According to HSE06 ΔSCF on r2SCAN geometries, an O atom (neighbours Ga at 1.87 Å (which has 4 O), Zn at 2.01 Å (4 O), Zn at 2.08 Å (4 O), In at 2.30 Å (6 O)) in amorphous phase of InGaZnO<sub>4</sub> (270 K/ps quench) (undefected host, quenched structure no. 5) (remark: not checked against measurements; a learned potential made the glass) has a core-electron binding energy shift ΔCEBE of O 1s from the O mean in the defect-free film of 0.57 eV.